Simulation summary

When the band of the symmetric C-H stretch of CH3 bonded to In (2 modes per cell) at the reacting site after the step InMe3 → InMe2* + Me* on clean (111) surface of rhodium (1.0 nm² cell) is calculated with rev-vdW-DF2 (remark: not checked against measurements; the product may have lower forms), the infrared intensity I_⊥ (per cell, field perpendicular to the surface plane) is 11 km/mol. We ran r²SCAN+rVV10 on rescaled r²SCAN geometries on argon hopping between interstitial positions in Ni2Si in Pnma (at rest Ar takes a site of Si and pushes that atom out) (remark: not checked against measurements; the whole cell distorts with the interstitial, so it may depend much on the cell's size; the small cell strains the interstitial, raising its energy; the small cell strains the saddle, raising its energy; one hop wasn't confirmed by a DFT saddle, so a barrier may be higher; a lower path may have been missed; reaching this path from the most stable site may cost more) and found that its classical energy barrier to three-dimensional migration (no ZPE) is 1.04 eV and its energy barrier to diffusion in 3D with zero-point vibrational energy from r2SCAN is 1.03 eV.